Calculated properties

1. Ca8Bi5P [I-4]: r²SCAN+rVV10 volume 30.1 Å³ per atom
2. ordered ZrBr0.5Cl1.5 [P-6m2]: r²SCAN+rVV10 shifted to the HSE06 gap calculated offset of the absorption onset above the band gap 0.91 eV, threshold energy for direct absorption of 10 per micrometer 1.98 eV, ideal PCE at 0.5 μm absorber thickness (direct transitions only) 10.4 %
3. Sc8PtZn2 [C2/m]: r2SCAN meta-GGA N(E_F) 0.85 per eV per atom
4. Bi2OSe2 [P4/nmm]: r²SCAN+rVV10 shifted to the HSE06 gap long-wavelength limit of the optical refractive index n_∞ 4.02, ion-clamped dielectric constant 16.2, real part of the complex refractive index at 589 nm 4.09, long-wavelength birefringence 1.110, birefringence at 589 nm 0.757, threshold energy for direct absorption of 1 per micrometer 1.11 eV